DFT results

- α-cristobalite SiO2(101) surface with 4.9 single silanol groups per nm², O atom (in H5O3Si2; bonded to H and O; accepting an H bond from O, donating an H bond to O) of the adsorbed product of the step O-SiH2(SiH3)* + O3 → O-SiH(SiH3)(OOOH)* (earlier: Si3H8 binds at O-H and loses SiH3 as SiH4), adsorbate coverage of 0.61 per nm²: r²SCAN ΔSCF on r²SCAN+rVV10 geometries (remark: its lab check passed, but had no case like this; the product may have lower forms) initial-state part of the O 1s shift (relative to the substrate's own line) 1.60 eV